Simulation summary

## bare wurtzite ZnO(10-10), ordered monolayer of the thiol C6HF5S (R-SH → RS* + H*, R = pentafluorophenyl, H* on a surface anion), 2.39 molecules per nm², 2 per cell
rev-vdW-DF2 results
remark: this kind of calculation missed its lab check; such changes were mostly too negative
work function change upon coating (vacuum level shift, no band bending): 0.26 eV

## bare Ru(0001), ordered monolayer of the phosphonic acid C12H27O3P (R-PO(OH)2 → RPO3H* + ½ H2, R = dodecyl), 4.54 molecules per nm², 2 per cell
r²SCAN+rVV10 on rev-vdW-DF2 geometries results
remark: this kind of calculation missed its lab check; such changes were mostly too negative
work function change upon coating: -2.65 eV